According to BEEF-vdW, a Pt(Ni) center in L12 MnNi₃ (Pm3̄m, #221) (on 1 of 24 sublattice sites) has a density of states within about 0.4 eV of the Fermi level of 1.050 states/eV per atom, a spin polarisation near the Fermi level of -1.01 %, a net spin moment of the cell of 40.12 μB and a largest spin moment on one atom of 3.335 μB.

According to r2SCAN, La₂BiS (R3̄m, #166) has a density of states within about 0.4 eV of the Fermi level of 0.445 states/eV per atom.

According to HSE06, NbFeB₄ (P6/mmm, #191) has a density of states within about 0.4 eV of the Fermi level of 0.226 states/eV per atom.

According to HSE06, a V(Co)[0] center (10-fold site) in CaCo₆Sb₄ (P6̄m2, #187) (periodic cell with 33 atoms) has a density of states within about 0.4 eV of the Fermi level of 0.192 states/eV per atom, a spin polarisation near the Fermi level of 52.71 %, a net spin moment of the cell of 27 μB and a largest spin moment on one atom of 1.901 μB.

At the vdW-DF-C09 level, a Ge(Si) center in Li₄Pt₃Si (R32, #155) (on 1 of 4 sublattice sites) shows a density of states within about 0.4 eV of the Fermi level of 0.255 states/eV per atom.

According to r2SCAN, a Zrᵢ[0] center in Zr₇In (Fm3̄m, #225) (periodic cell with 32 atoms) has a density of states within about 0.4 eV of the Fermi level of 1.185 states/eV per atom.

According to HISS, a Sc(Y)[0] center in Y₂Sc₂O (P4/mmm, #123) (periodic cell with 30 atoms) has a density of states within about 0.4 eV of the Fermi level of 0.674 states/eV per atom.

According to r2SCAN, a Co(Cu)[0] center in CoCuO₃ (R3̄, #148) (periodic cell with 40 atoms) (remark: doubtful) has a density of states within about 0.4 eV of the Fermi level of 0.364 states/eV per atom, a spin polarisation near the Fermi level of -45.28 % and a net spin moment of the cell of 14 μB.

According to HISS, ZnPb₃Se₄ (Pm3̄m, #221) (remark: doubtful) has a density of states within about 0.4 eV of the Fermi level of 0.108 states/eV per atom.

According to r2SCAN, Ti₈C₃P₂N₃ (P3̄m1, #164) has a density of states within about 0.4 eV of the Fermi level of 0.316 states/eV per atom.

At the mBEEF level, Te substituting for V in 1T-VS2 (P-3m1) (25% Te) shows a density of states within about 0.4 eV of the Fermi level of 0.346 states/eV per atom, a spin polarisation near the Fermi level of 75.87 %, a net spin moment of the cell of 3 μB and a largest spin moment on one atom of 1.494 μB.

According to rev-vdW-DF2, a V(Ti)[0] center (site 1 of 2) in Ti₃Ta₂NbRu₆ (I4/mmm, #139) (periodic cell with 24 atoms) has a density of states within about 0.4 eV of the Fermi level of 0.614 states/eV per atom.

According to r2SCAN, a C(N) center (next to 5 Hf and 1 Zr) in Hf₃Zr₂N₄ (C2/m, #12) (8.33% C-doped) has a density of states within about 0.4 eV of the Fermi level of 0.373 states/eV per atom.

At the HSE06 level, Pd substituting for V in B2 VRu (Pm-3m) (12.5% Pd) shows a density of states within about 0.4 eV of the Fermi level of 0.716 states/eV per atom.

At the HSEsol level, LaCo₃CuC (P6/mmm, #191) shows a density of states within about 0.4 eV of the Fermi level of 0.329 states/eV per atom.

According to r2SCAN, Sr2Zn6Sn3 (P31m) has a density of states within about 0.4 eV of the Fermi level of 0.220 states/eV per atom.

According to rVV10, La2Ni9Si (Cmmm) has a density of states within about 0.4 eV of the Fermi level of 0.940 states/eV per atom.

At the r2SCAN level, In₃Te₄ (R3̄m, #166) shows a density of states within about 0.4 eV of the Fermi level of 0.222 states/eV per atom.

At the PBEsol level, a B(Mn)[0] center (8-fold site) in Mn₅BGe₃ (P6₃/mcm, #193) (periodic cell with 36 atoms) shows a density of states within about 0.4 eV of the Fermi level of 0.746 states/eV per atom, a spin polarisation near the Fermi level of -20.47 %, a net spin moment of the cell of 36.81 μB and a largest spin moment on one atom of 2.300 μB.

According to vdW-DF2, Br substituting for Se (site 4 of 4) in TaW3Se8 (Imm2) (1 in 16) has a density of states within about 0.4 eV of the Fermi level of 0.205 states/eV per atom.

At the r2SCAN level, a V(Pt)[0] center in RuPt (R3̄m, #166) (periodic cell with 32 atoms) shows a density of states within about 0.4 eV of the Fermi level of 1.230 states/eV per atom.

According to SCAN, Mo₂Sb₃ (C2/m, #12) has a density of states within about 0.4 eV of the Fermi level of 0.461 states/eV per atom.

According to HSE06, WC-type zirconium monotelluride has a density of states within about 0.4 eV of the Fermi level of 0.162 states/eV per atom.

At the PBEsol level, an Au(Pt) center in Ba₄PtPd₂ (I4̄2d, #122) (on 1 of 4 sublattice sites) shows a density of states within about 0.4 eV of the Fermi level of 0.535 states/eV per atom.

According to PBEsol, In3GaP2Sb2 (Pm) has a density of states within about 0.4 eV of the Fermi level of 0.117 states/eV per atom.

At the LDA level, a S(N) center (site 1 of 2) in Zr₇C₃N₄ (C2/m, #12) (on 1 of 12 sublattice sites) shows a density of states within about 0.4 eV of the Fermi level of 0.268 states/eV per atom.

According to r2SCAN+D3(BJ), beta-PdCu has a density of states within about 0.4 eV of the Fermi level of 0.998 states/eV per atom.

At the LDA level, a Fe(Pd) center in CsCl-type PdIn (on 1 of 16 sublattice sites) shows a density of states within about 0.4 eV of the Fermi level of 0.387 states/eV per atom, a spin polarisation near the Fermi level of -10.10 % and a largest spin moment on one atom of 2.258 μB.

According to TM, Y₆AsBi₅ (C2/m, #12) has a density of states within about 0.4 eV of the Fermi level of 0.177 states/eV per atom.

According to OFR2, a Cᵢ[0] center in Ta₄Cr₉ (R3̄m, #166) (periodic cell with 52 atoms) has a density of states within about 0.4 eV of the Fermi level of 0.875 states/eV per atom.

At the r2SCAN+SOC level, an Au(Ru)[0] center in RuAuZn₂ (P4/mmm, #123) (periodic cell with 32 atoms) shows a density of states within about 0.4 eV of the Fermi level of 0.327 states/eV per atom.

According to HSE06, a Bi(Sn) center (next to 6 Ag and 6 Sn) in Pd₄Ag₅Sn₃ (P3m1, #156) (on 1 of 12 sublattice sites) has a density of states within about 0.4 eV of the Fermi level of 0.272 states/eV per atom.